compound & symmetry & theory & result \\
\hline
Mg2Zr2C & P-3m1 & DFT (r2SCAN) & bulk modulus 77 GPa \\
AgRhS4Ti & #74 & DFT (r2SCAN) & volume 19.0 Å³ per atom \\
C6CdCs2FeN6 & #225 & r²SCAN+rVV10 & density 3.23 g/cm³; energy above competing phases 24 meV/atom; cohesive energy 5.38 eV/atom \\
NiPTh & #194 & DFT (r2SCAN) & formation energy -1.30 eV per atom \\
Br5V & #12 & hybrid DFT (HSE06) & calculated least direct gap 1.38 eV \\
LiLuW2O8 & P-1 & a learned potential, on a structure that the potential relaxed and DFT didn't & volume by a learned potential, on a structure that it relaxed and DFT didn't 12.76 Å³ per atom; formation energy by a learned potential, on a structure that it relaxed and DFT didn't -2.679 eV per atom; energy above rivals by a learned potential, on a structure that it relaxed and DFT didn't 46 meV per atom \\
Mn3GeN4 & I-42m & DFT (r2SCAN) & formation energy -0.39 eV per atom \\
MoTi3 & #225 & DFT-PBE & largest atomic moment 0.84 μB; magnetisation 0.36 T; size of the spin polarisation at Fermi level 11 %; lead of parallel spins over the best other order 8 meV per magnetic atom \\